Simulation summary

Q: What does PBEsol ΔSCF on r2SCAN+rVV10 geometries give for an F atom (in C4F5; bonded to C; F-C 1.38 Å; one of 2 alike) of reacted hexafluorobutadiene (split into C4F5 (on Hf and O) and F (on Hf)) on bare monoclinic HfO2(-111) (coverage 0.76 per nm²) (remark: its lab check passed, but had no case like this; other products may be lower)?
A: The core-level F 1s binding energy (from the vacuum level of the adsorbate-free surface, calibrated to one measured line) is 692.00 eV.

Q: What does RPBE ΔSCF on r2SCAN+rVV10 geometries give for an F atom (bonded to 3 Ru of the surface) of reacted XeF2 (split into Xe (with no bond to the surface), F (on Ru) and HF (with H from the slab, with no bond to the surface)) on ruthenium (0001) bearing a complete H adlayer in the fcc positions (surface coverage 0.99 nm⁻²) (remark: its lab check passed, but had no case like this; other products may be lower)?
A: The core-level F 1s binding energy (from the Fermi level, calibrated to one measured line) is 682.96 eV.

Task: estimate the PBEsol ΔSCF on r2SCAN+rVV10 geometries result for an F atom (bonded to Hf; accepting an H bond from O; one of 3 alike) of intact adsorbed HfF4 on hydroxyl-covered (0001) face of alpha-Al2O3 bearing 15.3 bridged OH groups per square nanometre (surface coverage 0.73 nm⁻²) (remark: its lab check passed, but had no case like this).
Answer: core-level F 1s binding energy (from the vacuum level of the adsorbate-free surface, calibrated to one measured line) 688.27 eV

Task: estimate the PBEsol ΔSCF on r2SCAN+rVV10 geometries result for an F atom (bonded to Si of the surface) of reacted NF3 (split into CH3F2N (with CH3 from the slab, with no bond to the surface) and F (on Si)) on amorphous SiO2 with 4.1 Si-CH3 per nm² (coverage 0.69 per nm²) (remark: its lab check passed, but had no case like this; one small patch, and a learned potential made the glass; other products may be lower).
Answer: core-level F 1s binding energy (from the vacuum level of the adsorbate-free surface, calibrated to one measured line) 691.83 eV

Task: estimate the RPBE ΔSCF on r2SCAN+rVV10 geometries result for an F atom (bonded to Si; F-Si 1.57 Å; one of 2 alike) of intact adsorbed SiF4 on (110) surface of molybdenum with a 2×1 superstructure of oxygen in threefold hollows at half-monolayer coverage (surface coverage 0.89 nm⁻²) (remark: its lab check passed, but had no case like this; partly dissociated, with a bond stretched by over 18%; at best metastable, as a reacted form is lower).
Answer: core-level F 1s binding energy (from the Fermi level, calibrated to one measured line) 686.13 eV